{"compound": "BaSbAs", "space_group": "P3m1", "system": "nickel on the arsenic site, 1-in-9 replacement", "method": "optB88-vdW", "remark": "doubtful: it includes the strain energy of another functional's geometry", "substitutional energy [eV]": 0.67}
{"compound": "Mo4Ge3Si5", "space_group": "P4mm", "system": "neutral Si vacancy (site 2 of 5), 48-atom cell", "method": "HSEsol", "electronic density of states near the Fermi level (within about 0.4 eV) [states/eV per atom]": 0.218}
{"compound": "LiBrF4", "space_group": "I-4", "system": "neutral fluorine-site vacancy, 48-site supercell", "method": "DFT-PBEsol", "total magnetic moment per cell [Bohr magnetons]": 1, "largest local magnetic moment (spin contribution) [Bohr magnetons]": 0.323}
{"compound": "Co2Ge3O8(100) surface", "space_group": "C2/m", "system": "4.8 Å thick", "method": "HISS", "largest local magnetic moment (spin contribution) [Bohr magnetons]": 2.561}